compound	space group	system	functional	result
Ti2CuAl3	Cm	-1.5% biaxial strain in the (010) plane	MACE-MPA-0 (machine-learned potential)	elastic strain energy 3.313 meV/atom; average in-plane stress (σxx + σyy)/2 (tensile > 0) -2.380 GPa
tetragonal WSi2	I4/mmm	-2.4% biaxial strain in the (001) plane	MACE-MPA-0 (machine-learned potential)	elastic strain energy 34.28 meV/atom; average in-plane stress (σxx + σyy)/2 (tensile > 0) -17.57 GPa
Pt3Cu	Pmmm, #47	uniaxial strain ε = +1.2% along [001]	MEAM (force field)	elastic strain energy 0.841 meV/atom; axial stress under uniaxial loading (tensile positive) 1.520 GPa
WCu	P4/mmm, #123	biaxially strained by -2% in the (001) plane	PET-OMAD-S (machine-learned potential)	elastic strain energy 11.96 meV/atom; average in-plane stress (σxx + σyy)/2 (tensile > 0) -7.182 GPa
ordered HfSn0.5Si0.25Ge0.25O4	P-4m2, #115	uniaxial strain ε = -1.6% along [110]	GGA-PBEsol	elastic strain energy 0.976 meV/atom; axial stress under uniaxial loading (tensile positive) -1.508 GPa
Cd2ZnCl6	-	sheet, +3.6% biaxial strain in its plane	SevenNet-0 (machine-learned potential)	elastic strain energy 13.94 meV/atom; average in-plane stress σ2D (+ tensile, − compressive) 1.380 N/m
ZrSnS2Se2	P3m1, #156	uniaxial strain ε = +2% along [1-100]	PET-MAD-S 1.6+D3(BJ) (machine-learned potential)	elastic strain energy 3.302 meV/atom; axial stress under uniaxial loading (tensile positive) 2.144 GPa
ordered Ba0.5Ca0.5TiO3	P4/mmm, #123	biaxially strained by +3% in the (001) plane	rigid-ion Morse (force field)	elastic strain energy 15.84 meV/atom; average in-plane stress (σxx + σyy)/2 (tensile > 0) 6.663 GPa
ferberite (iron(II) tungstate)	P2/c, #13	uniaxial strain ε = -2% along [001]	PET-OMat-S (machine-learned potential)	elastic strain energy 2.528 meV/atom; axial stress under uniaxial loading (tensile positive) -3.451 GPa
W2MoS4Se2	-	sheet, -1.5% biaxial strain in its plane	PET-OMat-S (machine-learned potential)	elastic strain energy 6.428 meV/atom; average in-plane stress σ2D (+ tensile, − compressive) -2.309 N/m
LaNbSe4	I41/a, #88	biaxially strained by -2% in the (001) plane	GGA-PBE	elastic strain energy 5.237 meV/atom; average in-plane stress (σxx + σyy)/2 (tensile > 0) -1.400 GPa
RhPt	P4/mmm, #123	biaxially strained by +1.6% in the (110) plane	CHGNet 0.3.0 (machine-learned potential)	elastic strain energy 3.155 meV/atom; average in-plane stress (σxx + σyy)/2 (tensile > 0) 1.932 GPa
NbW2MoSi8	Cmmm, #65	biaxially strained by +3% in the (100) plane	PET-OMat-S (machine-learned potential)	elastic strain energy 36.94 meV/atom; average in-plane stress (σxx + σyy)/2 (tensile > 0) 13.18 GPa
CaCdZn10	P6/mmm, #191	uniaxial strain ε = +3.6% along [11-20]	MACE-MPA-0 (machine-learned potential)	elastic strain energy 2.754 meV/atom; axial stress under uniaxial loading (tensile positive) 1.353 GPa
h-boron nitride	P63/mmc, #194	uniaxial strain ε = -1% along [1-100]	rev-vdW-DF2	elastic strain energy 2.442 meV/atom; axial stress under uniaxial loading (tensile positive) -8.528 GPa
ordered Mg0.2Zn0.8S	R3m, #160	uniaxial strain ε = -2.4% along [11-20]	r²SCAN	elastic strain energy 3.417 meV/atom; axial stress under uniaxial loading (tensile positive) -2.227 GPa
wurtzite zinc sulphide	-	biaxially strained by -2.4% in the (0001) plane	PBE+D3	elastic strain energy 12.78 meV/atom; average in-plane stress (σxx + σyy)/2 (tensile > 0) -4.095 GPa
ordered MgSi0.5Ge0.5O3	R3, #146	biaxially strained by +1.5% in the (0001) plane	MACE-MPA-0+D3(BJ) (machine-learned potential)	elastic strain energy 6.219 meV/atom; average in-plane stress (σxx + σyy)/2 (tensile > 0) 6.981 GPa
zinc-blende SnC	F-43m	+1.6% uniaxial strain along [110], other dimensions held	GGA-PBEsol	elastic strain energy 3.140 meV/atom; axial stress under uniaxial loading (tensile positive) 4.183 GPa
wurtzite zinc(II) oxide	-	uniaxial strain ε = +2% along [11-20]	Tersoff (force field)	elastic strain energy 0.885 meV/atom; axial stress under uniaxial loading (tensile positive) 0.640 GPa
PrAu2Al2	P4/nmm, #129	biaxially strained by +0.75% in the (110) plane	SevenNet-l3i5 (machine-learned potential)	elastic strain energy 0.672 meV/atom; average in-plane stress (σxx + σyy)/2 (tensile > 0) 0.692 GPa
NaCl-type scandium arsenide	-	biaxially strained by -1% in the (001) plane	PET-OMat-S (machine-learned potential)	elastic strain energy 2.754 meV/atom; average in-plane stress (σxx + σyy)/2 (tensile > 0) -2.184 GPa
Zn4Ga2O7	P63/mmc, #194	uniaxial strain ε = -0.75% along [11-20]	GGA-PBEsol	elastic strain energy 0.269 meV/atom; axial stress under uniaxial loading (tensile positive) -0.934 GPa
ordered GeS0.5Te0.5	R3m, #160	biaxially strained by +1% in the (10-10) plane	GGA-PBE	elastic strain energy 0.858 meV/atom; average in-plane stress (σxx + σyy)/2 (tensile > 0) 0.550 GPa
Sc6FeSb2	P-62m	-2% biaxial strain in the (0001) plane	PET-OMAD-S (machine-learned potential)	elastic strain energy 6.618 meV/atom; average in-plane stress (σxx + σyy)/2 (tensile > 0) -2.530 GPa
NiCu4	C2/m, #12	biaxially strained by +1% in the (100) plane	MEAM (force field)	elastic strain energy 1.710 meV/atom; average in-plane stress (σxx + σyy)/2 (tensile > 0) 2.342 GPa
carbon (C)	-	nanosheet, -3% in-plane biaxial strain	rVV10	elastic strain energy 65.75 meV/atom; average in-plane stress σ2D (+ tensile, − compressive) -14.18 N/m
ordered In0.2Ga0.4Al0.4Sb	R3m, #160	applied [11-20]–[1-100] shear of +3.6%	GGA-PBEsol	elastic strain energy 3.513 meV/atom; shear component of the stress tensor 1.044 GPa
Hf3Nb5N8	Fmm2, #42	ε_biax = +3% in the (001) plane, all other strains zero	GGA-PBEsol	elastic strain energy 42.29 meV/atom; average in-plane stress (σxx + σyy)/2 (tensile > 0) 19.91 GPa
GeSi9	R3m	-1.6% uniaxial strain along [0001]	GGA-PBEsol	elastic strain energy 2.791 meV/atom; axial stress under uniaxial loading (tensile positive) -2.768 GPa
ordered Ga0.5Al0.5N	P3m1, #156	biaxially strained by +1% in the (11-20) plane	GGA-PBEsol	elastic strain energy 2.650 meV/atom; average in-plane stress (σxx + σyy)/2 (tensile > 0) 3.959 GPa
CrFe4	C2/m, #12	uniaxial strain ε = +1.2% along [001]	MACE-MPA-0 (machine-learned potential)	elastic strain energy 1.523 meV/atom; axial stress under uniaxial loading (tensile positive) 3.420 GPa